formula	symmetry	case	method	remark	result
Si3Ge2Sn	P3m1	+2.4% biaxial strain in the (0001) plane	DFT (LDA)	doubtful: so small a gap may close between the k-points	theoretical energy gap 0.04 eV
NaLiNb₂O₆	R3	-	DFT-PBE	-	volume per atom 11.8 Å^3/atom
Hg₂SeTe	R3m	-	Stillinger-Weber (force field)	without LO-TO splitting	highest-frequency Γ mode without LO–TO splitting 206 cm^-1
PbSb	Fm-3m	on the lattice of PbBi	PET-OMat-S (machine-learned potential)	-	B_0 37 GPa
Ga₃P₂N	Cc	uniaxial [010] strain of -0.8%	DFT-PBE	-	volume per atom 17.3 Å^3/atom
BaCaNb₂O₆	P4/mmm	(110) in-plane biaxial strain of +1.5%	SCAN	-	density of states within about 0.2 eV of the Fermi energy 0.256 states/eV per atom
GaAlAs₂	Cm	uniaxial [100] strain of -1.6%	HSE06@PBE	-	theoretical energy gap 1.83 eV
ZrGeO₄	I-4m2	-	r2SCAN+rVV10	-	theoretical minimum direct energy gap 3.979 eV
Mo₂S₃Se	-	free-standing 2D crystal, ε_xx = +1.5%, other strain components zero, x ∥ shortest lattice vector	GFN1-xTB (tight binding)	-	directional harmonic mean hole mass ⟨1/m_h*⟩⁻¹ 1.238 m_e; strain energy 1.770 meV atom⁻¹; uniaxial membrane stress (negative in compression) 1.178 N/m
La₁₁Ni₄In₉	Cmmm	sheared by +1.12% between the [001] and [010] axes	r2SCAN+SOC	-	density of states within about 0.4 eV of the Fermi energy 0.641 states/eV per atom
InGaSSe	P-6m2	(0001) in-plane biaxial strain of +1.5%	PBE+D3(BJ)	-	lowest ω_opt(Γ) (< 0 if imaginary) 20.84 cm^-1
Sr₂ZrTiO₆	Fm-3m	-	DFT-PBE	-	theoretical energy gap 2.40 eV
YPtBi	P42/mmc	-	DFT-PBEsol	-	theoretical energy gap 0.00 eV
AgCuAl₃	Cm	uniaxial [100] strain of +0.8%	DFT-PBEsol	-	volume per atom 15.1 Å^3/atom
Ge₅HfN₈	Pm	-	DFT-PBE	-	lowest ω_opt(Γ) (< 0 if imaginary) 69.96 cm^-1; average ε_∞ 5.631
MgPb₂Zn₃S₆	P4/mmm	-	DFT-PBE	-	volume per atom 21.8 Å^3/atom